First-principles data

gaseous CoCl(tmeda) (name: chloro(tetramethylethylenediamine)cobalt) was studied in binary-encounter-Bethe (BEB) theory on G0W0 levels//ωB97X-D3(BJ) (remark: not checked against measurements), where its ⟨σ_ion v⟩ for Maxwellian electrons at kT_e = 2 eV equals 2e-15 m³/s, its ⟨σ_ion v⟩ for Maxwellian electrons at kT_e = 3 eV equals 1e-14 m³/s, its ⟨σ_ion v⟩ for Maxwellian electrons at kT_e = 5 eV equals 4.9e-14 m³/s and its ⟨σ_ion v⟩ for Maxwellian electrons at kT_e = 10 eV equals 2.2e-13 m³/s.
The band of the umbrella of CH3 bonded to Si (3 modes per cell) at the reacting site before the step O-SiMe3* + SiH(NMe2)3 → O-SiH(NMe2)2* + SiMe3(NMe2) (earlier: SiMe3(NMe2) binds at O-H and loses NMe2 as HNMe2) on α-cristobalite SiO₂(101) surface with 4.9 single silanol groups per nm² (1.6 nm² supercell) was studied in PBEsol (remark: such values missed their lab check in r2SCAN+rVV10), where its intensity-weighted band center in the harmonic approximation equals 1216 cm⁻¹.
Within r2SCAN+rVV10, a wurtzite-phase Al₀.₆₇Sc₀.₃₃N (0001) layer between two grounded Ta-terminated TaN (111) contacts (8 cation planes thick, ordered alloy with zigzag chains of the rarer cation, rock-salt TaN strained to fit the film, abrupt single-domain model, polarized from bottom to top, with one N moved from the film's outermost layer into the electrode at the top interface, one per 55 Å², neutral cell) (remark: not checked against measurements; the electrode is strained by up to 5.4%; an electrode reconstructed; the defect may be spread over several sites) is found to have a nearest Ta-to-vacancy distance (relaxed) of 2.93 Å, a nearest Sc-to-vacancy distance (relaxed) of 2.09 Å, a nearest N-to-vacancy distance (relaxed) of 2.85 Å, a nearest Al-to-vacancy distance (relaxed) of 1.68 Å, an optimised nearest-neighbour separation of the displaced nitrogen from tantalum of 2.00 Å and a distance from the moved N to the nearest N (after relaxation) of 2.57 Å.
Within PBEsol ΔSCF on HSE06 geometries, a Ge atom (bonded to 4 Ge at 2.45 to 2.50 Å; 3.2 Å from the defect's centre; 2.0 Å into the Ge from the interface) at interstitial H (charge +1; 4.1 Å into the Ge from the interface) in a stack of GeO2 on Ge(001) (remark: atoms' shifts narrowly missed their lab check; one small model of the interface) is found to have a change in the same atom's Ge 2p binding energy on introducing the defect of 0.25 eV, an initial-state part of the defect-induced Ge 2p BE shift (same atom, with vs. without the defect) of 0.28 eV and a final-state term of ΔEB(Ge 2p) relative to the same atom in the defect-free model of -0.03 eV.